Calculated properties

When aqueous-phase Si–O bond scission by HF + H3O⁺ in the SiO2 model cluster Si(OSiH3)2(OH)-OH (associative mechanism, 3 additional explicit waters, preformed etchant complex at 1 mol/L) is calculated with LC-ωPBE-D3(BJ)/SMD//B3LYP-D4 (remark: this method missed its lab check), the ΔG(TS5, Si-O breaking) at 25 °C relative to separated reactants is 39.4 kJ mol⁻¹ and the G_rel of the product complex (25 °C, reference: infinitely separated reactants) is 3.7 kJ mol⁻¹.

When the aqueous cleavage of the Si-N bond of Si(SiH3)(NH2)2-NHSiH3 (a cluster model of silicon-rich nitride) by HF (microsolvated by 3 extra waters, 1 mol/L etchant, associative route) is calculated with ωB97M-V/C-PCM//B3LYP-D4 (remark: this method missed its lab check), the Gibbs energy of the hydrogen-transfer transition state TS5 referenced to infinitely separated reactants at 25 °C is -0.7 kJ mol⁻¹, the free-energy difference at 25 °C (fifth intermediate, an adduct, minus separated reactants) is -10.3 kJ mol⁻¹ and the G_rel of the product complex (25 °C, reference: infinitely separated reactants) is -66.5 kJ mol⁻¹.

We ran PBE0-D3(BJ)/SMD//B3LYP-D4 on the oxidative reaction of the HO2⁻ ion with the Ge–Ge linkage of GeF3–GeH3 (a molecular model of germanium) in aqueous medium (reactants plus 3 explicit H2O, etchant conc. 1 M, multistep oxidative route) (remark: this method missed its lab check; the vibrations don't confirm a saddle) and found that its Gibbs energy of the fifth transition state relative to the separated reactants (Ge-O forms and Ge-O breaks, 25 °C) is 31.2 kJ/mol.

When the hydrolytic scission of the Si–O linkage of SiF3-OSi(NH2)3, a molecular model of silicon oxynitride, facilitated by H3PO4 in aqueous medium (microsolvated by 3 extra waters, 1 mol/L etchant, associative route) is calculated with PBE0-D3(BJ)/SMD//B3LYP-D4 (remark: this method missed its lab check), the Gibbs energy of the hydrogen-transfer transition state TS5 referenced to infinitely separated reactants at 25 °C is 7.3 kJ mol⁻¹, the free-energy difference at 25 °C (fifth intermediate, an adduct, minus separated reactants) is -0.1 kJ mol⁻¹, the ΔG‡ of the Si-O bond-breaking transition state TS6 with respect to the separated reactants at 25 °C is 8.4 kJ mol⁻¹ and the G_rel of the product complex (25 °C, reference: infinitely separated reactants) is -23.8 kJ mol⁻¹.

We ran PBE0-D3(BJ)/SMD//B3LYP-D4 on the aqueous oxidation of the Ga-As bond of GaCl2(H2O)-AsH2 (a cluster model of GaAs) by Br2 (3 further explicit waters, etchant at 1 mol/L, multistep oxidation) (remark: this method missed its lab check; in ωB97M-V/SMD it lies below a neighboring minimum, so is no barrier from that side; includes the metal's uptake of water; the metal may hold too few waters) and found that its Gibbs energy of the hydrogen-transfer transition state TS5 referenced to infinitely separated reactants at 25 °C is -133.4 kJ mol⁻¹.